Calculations on the Al solute atom at the (111) surface of Cu in Fm-3m, no. 225 (Al adatom bound to the {100}-microfaceted (A) step of unreconstructed (557), terrace width 12.4 Å, Al spacing 7.6 Å along the step) with PBEsol (remark: converged only to about 0.04 eV) yield a work function change relative to the clean surface of -0.03 eV.
Calculations on the initial uptake of MoCl5 after the inhibitor butylphosphonic acid (100 Pa; a layer with a one-molecule gap in each cell wherever it stays) on clean copper (111) versus OH-terminated amorphous SiO2 (4.1 OH/nm²) (precursor supplied at 10 Pa) with transition-state theory on r2SCAN+rVV10 (no better than guessing on published processes) (remark: this method missed its lab check on sticking probabilities; first steps on ideal surfaces, not a film's selectivity; one patch of a glass that a learned potential made; the limits are for a further step that takes 1 s or no time; the slab has a lower form; this approach missed its lab check on selectivity; uptake on Cu(111) is rough) yield a lower limit of the common logarithm of the Cu(111)-to-SiO2 uptake-rate ratio at 400 °C of -3.8, a lower limit of the common logarithm of the Cu(111)-to-SiO2 uptake-rate ratio at 550 °C of -6.0, an upper limit of the log10 uptake-rate ratio Cu(111)/SiO2 at 400 °C of -2.8 and an upper limit of the log10 uptake-rate ratio Cu(111)/SiO2 at 550 °C of -2.8.